When Mn₅V₇C₄ (No. 123) is calculated with GGA-PBEsol, the heat of formation is -0.38 eV/atom.